When AuPo2Te3 (Cmcm, orthorhombic) is calculated with DFT-LDA, the density is 9.38 g/cm³, the energy above competing phases is 55 meV/atom and the states at Fermi level is 0.57 per eV per atom.
We ran linear response in r2SCAN on CaN2Ta (R-3m, rhombohedral) and found that its electron-phonon coupling λ in r2SCAN is 1.22.